[r2SCAN] HgPbNa₂Cl₆ in R3, -0.75% uniaxial strain along [1-100]: energy difference ΔE with respect to the unstrained lattice = 0.094 meV per atom, uniaxial tensile stress (negative in compression) = -0.147 GPa
[PBEsol] KAcSe₂ in R-3m, -2% biaxial strain in the (0001) plane: energy difference ΔE with respect to the unstrained lattice = 5.994 meV per atom, average in-plane stress (tensile positive) = -1.459 GPa
[HSE06] ZnNiNa₂O₄ in P2/m, +2.4% uniaxial strain along [100]: energy difference ΔE with respect to the unstrained lattice = 3.598 meV per atom, uniaxial tensile stress (negative in compression) = 4.641 GPa
[PET-OMAD-S (machine-learned potential)] CdCa₄Ba in P4/mmm, -3% biaxial strain in the (001) plane: energy difference ΔE with respect to the unstrained lattice = 5.749 meV per atom, average in-plane stress (tensile positive) = -0.821 GPa
[HSE06] AlCa₃O in Pm-3m, -0.5% uniaxial strain along [110] (remark: doubtful: the k-mesh, or the interpolation on it, may be too coarse): energy difference ΔE with respect to the unstrained lattice = 0.193 meV per atom, uniaxial tensile stress (negative in compression) = -0.548 GPa
[PET-MAD-S 1.6 (machine-learned potential)] AlScCO in P6₃mc, +0.8% uniaxial strain along [1-100]: energy difference ΔE with respect to the unstrained lattice = 0.724 meV per atom, uniaxial tensile stress (negative in compression) = 2.406 GPa
[PET-OMAD-S (machine-learned potential)] MgGeN2 in R-3m, +1% uniaxial strain along [11-20]: energy difference ΔE with respect to the unstrained lattice = 1.158 meV per atom, uniaxial tensile stress (negative in compression) = 3.829 GPa
[PBEsol] IrAgK₂Cl₆ in P-3m1, +0.5% uniaxial strain along [1-100]: energy difference ΔE with respect to the unstrained lattice = 0.043 meV per atom, uniaxial tensile stress (negative in compression) = 0.097 GPa